DFT results

According to r2SCAN meta-GGA, GaTl2Mg5 (No. 140) has a ρ_calc of 5.65 g/cm^3, an energy relative to competing phases of 31 meV atom⁻¹, a cohesive energy of the solid of 2.02 eV atom⁻¹ and a N(EF) of 0.37 per eV per atom.
At the r2SCAN meta-GGA level, W2Ta3B5 (No. 15) shows a ρ_calc of 14.77 g/cm^3, an energy relative to competing phases of 0 meV atom⁻¹, a cohesive energy of the solid of 7.77 eV atom⁻¹ and a N(EF) of 0.30 per eV per atom.
According to DFT (PBEsol), orthorhombic MoBi2O6 has a ρ_calc of 8.24 g/cm^3. In the lab, it shows a density of 8.25 g/cm³ (γ, X-ray density, X-ray diffraction).
According to r2SCAN meta-GGA, In4GeP4F25Br (No. 1) has a ρ_calc of 3.35 g/cm^3, an energy relative to competing phases of 55 meV atom⁻¹ and a cohesive energy of the solid of 3.94 eV atom⁻¹.
At the r2SCAN meta-GGA level, CuY3P3 (No. 194) shows a ρ_calc of 4.92 g/cm^3, a cohesive energy of the solid of 5.35 eV atom⁻¹ and a N(EF) of 0.291 per eV per atom.
According to r2SCAN meta-GGA, AlB3O6 (No. 62) has a ρ_calc of 2.39 g/cm^3, an energy relative to competing phases of 157 meV atom⁻¹ and a cohesive energy of the solid of 6.49 eV atom⁻¹.
According to r2SCAN meta-GGA, Al4RhSrSi2 (No. 123) has a ρ_calc of 4.01 g/cm^3, an energy relative to competing phases of -23 meV atom⁻¹, a cohesive energy of the solid of 4.45 eV atom⁻¹ and a N(EF) of 0.20 per eV per atom.
According to r2SCAN meta-GGA, Zr6ON4H2 (R-3m) has a ρ_calc of 6.99 g/cm^3, an energy relative to competing phases of 66 meV atom⁻¹, a cohesive energy of the solid of 6.41 eV atom⁻¹ and a N(EF) of 0.31 per eV per atom.